Simulation summary

ordered HgTe0.5S0.5 (space group P-4m2)
functional: r²SCAN
Voigt–Reuss–Hill shear modulus: 8.30 GPa
E_VRH: 23.53 GPa
enthalpy of mixing ΔH_mix from the F-43m end members HgTe and HgS: 32.18 meV per atom
Poisson's ratio νH in the Hill approximation: 0.418
longitudinal acoustic velocity (polycrystalline average): 2.776 km/s
polycrystalline shear wave velocity: 1.044 km/s

Co2NiSi6 (space group Immm)
functional: GGA-PBE
electronic DOS in a window of about ±0.2 eV centered on the Fermi energy: 0.236 states/eV per atom